Calculated properties

elementary step N2H4* → NH2NH* + H* on the Rh(111) surface precovered by 2.5 Me-amd nm⁻², 1.57 nm² cell, Me-amd: N,N'-dimethylacetamidinate | optB88-vdW//rev-vdW-DF2 (remark: the same calculation in rev-vdW-DF2 missed its lab check on clean surfaces' barriers; the clean surface's cell may differ in width) | difference in gas-referenced transition-state energy between the covered and clean surfaces (covered − clean): 0.18 eV